First-principles data

crystal  space group  method  result
Sc5Rh  C2/m  r2SCAN meta-GGA  resistivity times mean free path along worst axis 57.8 ×10⁻¹⁶ Ω m²
C6H6AgLiN4  P2_1/c  r2SCAN+rVV10  bulk over shear modulus 2.64; longitudinal sound speed 3.08 km/s; transverse sound speed 1.55 km/s; mean sound speed 1.74 km/s; Debye temperature 224 K; minimum lattice thermal conductivity 0.65 W/(m K)
PtOCl3  P2/c  r2SCAN+rVV10  field gradient Vzz (O) -24.2 ×10²¹ V/m²; field gradient's asymmetry (O) 0.81; quadrupole coupling size (O) 15.0 MHz; highest NQR line (O) 4.09 MHz
lanthanum iron nickel silicide (LaFeNiSi2)  I-4m2  r2SCAN meta-GGA  states at the Fermi level 0.77 per eV per atom